Computed values

Crystal & System & Method & Remark & C-Si Mayer bond order (additional bond between the two reactants) & Total Hirshfeld charge on the first reactant's atoms [e] \\
\hline
transition state of the gas-phase reaction HfCp2Cl2 + cyclo[OSiH2OSiH2OSiH2] → Hf(OSiH2OSiH2OSiH2(cyclo[CHCHCHCHCH]))CpCl2 & singlet path; second reactant: a molecular model of a siloxane ring of three Si; surface modeled: silica & ωB97X-D3(BJ) & another of the model's groups binds in the highest saddle, which may lie too low & 0.36 & 0.04 \\